Calculated properties

[ωB97X-D3(BJ)] the product complex of the gas-phase ligand exchange SiH2I2 + In(CH3)3 → SiHI2CH3 + InH(CH3)2, singlet: distance between the In and H atoms that become bonded in the reaction = 1.75 Å, MBO(In–H) for the bond formed during the reaction = 0.88